Computed values

GeZrN2 (space group R-3m); PBE (remark: without LO-TO splitting); highest optical phonon frequency at Γ: 525 cm⁻¹